## α-cristobalite SiO₂(101) surface with 4.9 single silanol groups per nm², band of the O-C stretch of CH2 bonded to C and O (mixed with the C-C stretch of CH3 bonded to C; the 3rd highest in wavenumber of 3 such; one mode per cell) at the reacting site after the step O-H* + Hf(OEt)4 → O-Hf(OEt)3* + EtOH, 1.6 nm² cell
PBEsol results
remark: not checked against measurements; the product may have lower forms
surface-normal component of the infrared intensity per cell: 0.4 km/mol

## Si(100)-(2×1), with one OH and one H on each dimer, and every OH on the same side of the row, band of the Hf-Cl stretch of Cl bonded to Hf (3 modes per cell) at the reacting site before the step O-H* + O-HfCl3* → (O)2HfCl2* + HCl (earlier: HfCl4 binds at O-H and loses Cl as HCl), 1.2 nm² cell
PBEsol results
remark: not checked against measurements
surface-normal component of the infrared intensity per cell: 22 km/mol

## hydroxylated monoclinic HfO2(-111), with 2.3 terminal OH and 2.3 bridging OH per nm², band of the C-C stretch of CH bonded to two C and Ru (mixed with the bend of CH bonded to two C and Ru; the higher in wavenumber of 2 such; 2 modes per cell) at the reacting site after the step O-H* + RuCp2 → O-Ru(C5H5)* + CpH, 1.3 nm² cell
rev-vdW-DF2 results
remark: not checked against measurements; the product may have lower forms
surface-normal component of the infrared intensity per cell: 0.3 km/mol

## amorphous InGaZnO4 with 6.9 OH per nm², band of the Si-H stretch of SiH2 bonded to two O (the lower in wavenumber of 2 such; one mode per cell) at the reacting site after the step O-H* + O-SiH2(NHtBu)* → (O)2SiH2* + tBuNH2 (earlier: SiH2(NHtBu)2 binds at O-H and loses NHtBu as tBuNH2), 1.2 nm² cell
PBEsol results
remark: not checked against measurements; one small patch, and a learned potential made the glass; the product may have lower forms; rough, from few k-points
absolute IR intensity A per cell (E ∥ surface, both directions summed): 360 km/mol

## β-Si₃N₄(0001) functionalized with NH₂ at 6.0/nm² and NH at 6.0/nm², band of the wag of NH2 bonded to Hf and Si (mixed with the twist of NH2 bonded to Hf and Si; the highest in wavenumber of 4 such; one mode per cell) at the reacting site after the step N-H* + HfI4 → N-HfI3* + HI, 1.5 nm² cell
r2SCAN+rVV10 results
remark: not checked against measurements; the product may have lower forms
surface-normal component of the infrared intensity per cell: 48 km/mol

## (2×1)-reconstructed Si₀.₅Ge₀.₅(001) surface terminated with hydrogen except at the reaction site, band of the Si-Ge stretch of GeH3 bonded to Si (mixed with the motion of the slab's own bonds; 2 modes per cell) at the reacting site after the step Ge2H6(g) → GeH3* + GeH3* (at the two atoms of one dimer (bare Si and bare Si)), 2.5 nm² cell
PBEsol results
remark: not checked against measurements; the product may have lower forms
surface-normal component of the infrared intensity per cell: 0.0 km/mol

## bare Mo(110), band of the bend of CH bonded to two C and two Mo (mixed with the C-C stretch of CH bonded to two C and two Mo; C-C stretch of CH bonded to two C and Mo; the 2nd highest in wavenumber of 7 such; one mode per cell) at the reacting site before the step C5H5* → C5H4* + H* (earlier: Cp is adsorbed alone), 1.1 nm² cell
r2SCAN+rVV10 results
remark: not checked against measurements
surface-normal component of the infrared intensity per cell: 0.0 km/mol

## bare Ru(0001), band of the in-plane vibration of H bonded to three Ru (the higher in wavenumber of 2 such; one mode per cell) at the reacting site after the step EtSH → SEt* + H* (EtSH dissociates at a bond to H), 1.0 nm² cell
rev-vdW-DF2 results
remark: not checked against measurements; the product may have lower forms
surface-normal component of the infrared intensity per cell: 0.6 km/mol